With r²SCAN, we obtain for scheelite-type NaNdMo$_2$O$_8$ an electronic permittivity by r2SCAN of 3.83. With r2SCAN+rVV10, we obtain for NaMgBi2 (I4/mmm) a net moment of 0.00 μB/atom. With r2SCAN+rVV10, we obtain for hexagonal TlNb$_6$Te$_3$S$_5$ (P$\bar{6}$) a net moment of 0.00 μB/atom. With Boltzmann equation in PET-MAD, on a structure that the potential relaxed and DFT didn't, we obtain for cubic Ba$_3$Ta$_4$O$_{12}$ (Im$\bar{3}$m) (temperature: 300) (remark: without scattering by electrons; metallic, and in good metals electrons carry most of the heat; the lattice part leaves out scattering by electrons, so may be too high) a mean lattice thermal conductivity at 300 K by the Boltzmann equation in a learned potential of 12.82 W/(m K), a lattice thermal conductivity in its best direction at 300 K by the Boltzmann equation in a learned potential of 12.82 W/(m K), a lattice thermal conductivity in its worst direction at 300 K by the Boltzmann equation in a learned potential of 12.82 W/(m K), a ratio of the best direction's lattice thermal conductivity to the worst's at 300 K by the Boltzmann equation in a learned potential of 1.00, a mean lattice thermal conductivity with one isotope of each element at 300 K by the Boltzmann equation in a learned potential of 12.88 W/(m K) and a lattice thermal conductivity along a at 300 K by the Boltzmann equation in a learned potential of 12.82 W/(m K). With r2SCANh, we obtain for tetragonal In$_2$BiP (I$\bar{4}$2d) a net moment of 0.00 μB/atom. Calculations on the (001) surface of MgNiIn4 (I4/mcm) (no spin) with r2SCAN+rVV10 yield a surface energy of 0.83 J/m2. With r2SCAN, at 300 K with vibrations, we obtain for rhombohedral ErSiO (R$\bar{3}$m) a volume at 300 K with vibrations by r2SCAN of 16.81 Å³ per atom. With r²SCAN, we obtain for cubic Sr$_3$Sn$_5$O$_{12}$ (Ia$\bar{3}$d) a contrast of the reflectance between polarisations at 633 nm of 0 points, a mean ε2 of the transitions between bands from 800 to 2500 nm of 2.5, a mean absorption of a small sphere in water from 700 to 1350 nm of 25.2 μm² per μm³ and a mean absorption of a small sphere in water from 400 to 700 nm of 1.9 μm² per μm³. Calculations on tetragonal TlHo$_5$Te$_4$ (I4/m) with r²SCAN yield a bulk modulus of 64 GPa. With r²SCAN, we obtain for the (010) face of orthorhombic KCuHfS$_3$ (Cmcm) a surface energy of 0.33 J/m2. With r²SCAN, we obtain for cubic Sc$_3$NbPd$_{12}$ (Im$\bar{3}$m) a volume of 15.5 Å³/atom. With r2SCAN+U, we obtain for triclinic CuNiV$_4$O$_{12}$ (P$\bar{1}$) a shear modulus of 37 GPa and a Young's modulus of 92 GPa. Calculations on rhodochrosite (MnCO3) (R-3c) with r²SCAN yield a density of 3.73 g/cm³, an energy above competing phases of -86 meV/atom and a cohesive energy of 5.60 eV/atom. As measured, MnCO3 (R-3c) has a density of 3.7 g/cm³ (rhombohedral, single crystal). With r2SCAN+rVV10, we obtain for orthorhombic Mg$_2$Cd$_3$Se$_5$ (Cmc2$_1$) a shear modulus of 15 GPa and a Young's modulus of 41 GPa. With r²SCAN, we obtain for BaSnS2 (P21/c) a shear modulus of 15 GPa and a Young's modulus of 39 GPa. Calculations on SnSeS (P3m1) with HSE06+D3 yield a net moment of 0.00 μB/atom. Calculations on chalcopyrite CdSiAs2 (I-42d) with r2SCANh yield an energy of formation of -0.22 eV/atom. Measurements on it find a formation enthalpy of -74.5 kJ/mol, or -0.193 eV/atom. With r²SCAN, we obtain for trigonal Co$_2$Ni$_2$Cu (P$\bar{3}$m1) a bulk modulus of 207 GPa. With r2SCANh, we obtain for cubic Mg$_6$SiO$_8$ (Fm$\bar{3}$m) (remark: without LO-TO splitting) a top optical phonon of 673 cm-1. With r2SCAN+rVV10, we obtain for orthorhombic K$_2$MnSe$_2$ (Ibam) an energy of formation of -1.29 eV/atom. Calculations on δ-NiIn with r²SCAN yield a shear modulus of 46 GPa and a Young's modulus of 124 GPa. Calculations on the (001) face of monoclinic TaVC (P2/m) with r2SCAN+rVV10 yield a surface energy of 3.23 J/m2. With HSE, we obtain for Cu2SiSe3 (Cc) a lattice thermal conductivity along a at 300 K by the Boltzmann equation in HSE06 of 1.93 W/(m K), a lattice thermal conductivity along b at 300 K by the Boltzmann equation in HSE06 of 1.88 W/(m K), a lattice thermal conductivity along c at 300 K by the Boltzmann equation in HSE06 of 2.21 W/(m K), a free path beyond which half of the heat is carried at 300 K by the Boltzmann equation in HSE06 of 70.7 nm, a mean lattice thermal conductivity with one isotope of each element at 300 K by the Boltzmann equation in HSE06 of 1.97 W/(m K) and a share of the heat-carrying phonons' scattering that is by four-phonon collisions at 300 K by the Boltzmann equation in HSE06 of 14.8 %. Calculations on the (102) face of defect chalcopyrite MnGa$_2$Se$_4$ with r2SCAN+rVV10 yield a surface energy of 0.67 J/m2. Calculations on Pb3CdSe4 (R-3m) (temperature: 600, bands: hse06, doping: 19) with Boltzmann transport in two models of scattering (r2SCAN's bands fitted to HSE06's, with spin-orbit coupling) yield a two-signed Seebeck coefficient at 600 K of 0.0 μV/K. Calculations on orthorhombic CaRh$_5$As$_2$ (Immm) with r²SCAN yield a shear modulus of 64 GPa and a Young's modulus of 169 GPa. Calculations on the (221) face of tetragonal Y$_3$ZrO (P4/mmm) with r2SCAN+rVV10 yield a surface energy of 1.38 J/m2. Calculations on monoclinic TlSb$_3$S$_5$ (P2$_1$/c) with r2SCAN+rVV10 yield a net moment of 0.00 μB/atom. Calculations on LiNbO3-type ZnTiO$_3$ (R3c) with BSE on r2SCAN yield a linear dichroism of the O K edge of 1.16 Mb and a depth of the O K edge's first peak under the conduction band by the Bethe-Salpeter equation of 1.6 eV. With r²SCAN, we obtain for monoclinic Hf$_2$ZrO (Cc) a shear modulus of 78 GPa and a Young's modulus of 200 GPa. Calculations on tetragonal Ca$_6$Al$_7$O$_{16}$F (I$\bar{4}$2d) with Boltzmann equation in r2SCAN yield a share of the lattice thermal conductivity that is tunnelling between modes at 300 K by the Boltzmann equation in r2SCAN of 55.94 % and a mean width of the phonons, as a share of their frequency, in r2SCAN at 300 K of 4.1 %. Calculations on Mg2Ni2Sn (Immm) with r2SCAN, with independent particles yield a film's extinction coefficient k at 193 nm of 1.90, a film's refractive index n at 193 nm of 0.95 and a thickness for an optical density of 3 at 193 nm of 60 nm.